Computed values

At the HSE level, ordered Hf0.5Zr0.5N in I41/amd shows a calculated band gap of 0.00 eV.